First-principles data

1. c-Si, V_Si–N_Si complex, ground-state structure at each charge state q: DFT-HSE06 relaxation volume ΔV_rel of the 0 charge state -34.1 Å³, (dE_f/dε_∥)_min over orientations, (001) biaxial strain, tension positive, q = 0 212 meV/%, upper bound over defect orientations of the formation energy change per unit tensile biaxial strain in the (001) plane, defect charge 0 363 meV/%, rate of change of the formation energy with uniaxial-stress tensile strain along [110], q = 0, lowest value over orientations 17 meV/%, rate of change of the formation energy with uniaxial-stress tensile strain along [110], q = 0, highest value over orientations 322 meV/%